Mo3Si [Pm-3n], dissolved Ca, rich limits set by the pure elements or spontaneous vacancies, ignoring other compounds
functional: r²SCAN
remark: this method missed its lab check
equilibrium activation energy for diffusion by the Mo vacancy mechanism, relative to its most stable site (Mo-rich limit): 4.86 eV
Si-rich equilibrium activation enthalpy of diffusion via V_Mo, with its most stable site as the zero of energy: 4.42 eV